First-principles data

Within MS0, a N_C center in H-phase AlTi2C (1 in 8) is found to have a DOS near E_F (about ±0.4 eV) of 0.367 states/eV per atom.
Within GGA-PBEsol, a neutral Fe_Ga center (site 2 of 2) in ordered FeGa0.5Al0.5 (Pm-3m) (32-atom cell) is found to have a DOS near E_F (about ±0.4 eV) of 1.113 states/eV per atom, a spin polarization P close to the Fermi level of -45.46 %, a total spin magnetic moment of the cell of 12.72 Bohr magnetons and a largest on-site spin moment of 2.250 Bohr magnetons.
Within HSE06 hybrid DFT, AlAu5Mg (P4/mmm) is found to have a DOS near E_F (about ±0.4 eV) of 0.249 states/eV per atom.
Within OFR2, Ag3Au2La3 (P31m) is found to have a DOS near E_F (about ±0.4 eV) of 0.771 states/eV per atom.
Within GGA-PBEsol, Li3Pt3Ca2Sr4 (P1) is found to have a DOS near E_F (about ±0.4 eV) of 0.564 states/eV per atom and a mixing enthalpy with respect to R3m Sr2PtLi and R3m Ca2PtLi of 0.945 meV/atom.
Within r2SCAN meta-GGA, a neutral Sb_i center in ordered InP0.25Sb0.75 (R3m) (32-atom cell) (remark: doubtful: a label or description may not fit the structure that was computed) is found to have a DOS near E_F (about ±0.4 eV) of 0.111 states/eV per atom.
TcCsF6 (R-3m) was studied in HLE17 (remark: doubtful: the average over energy may be far from the value at the Fermi level itself, and can even change the other way), where its DOS near E_F (about ±0.4 eV) equals 1.050 states/eV per atom.
Within GGA-PBEsol, Zn6Au8Pd (R-3) (remark: doubtful) is found to have a DOS near E_F (about ±0.4 eV) of 0.292 states/eV per atom.
Within DFT-LDA, InNb2 (I4/mmm) is found to have a DOS near E_F (about ±0.4 eV) of 0.915 states/eV per atom.
Sn2Pt2S3Se5 (P3m1) was studied in rVV10, where its DOS near E_F (about ±0.4 eV) equals 0.173 states/eV per atom.
Within BEEF-vdW, MnIr3 (I4/mmm) is found to have a DOS near E_F (about ±0.4 eV) of 0.936 states/eV per atom and a largest on-site spin moment of 2.856 Bohr magnetons.
An Ag_In center (site 2 of 3) in In2Pt3 (P6_3/mmc) (1 in 16) was studied in HISS, where its DOS near E_F (about ±0.4 eV) equals 0.235 states/eV per atom.